Calculations on Mg₂ZnWN₄ (I-42m) with r²SCAN (remark: signs depend on the cell's orientation) yield a piezoelectric stress coefficient (e14) of -0.40 C/m² and a piezoelectric stress coefficient (e36) of -0.32 C/m².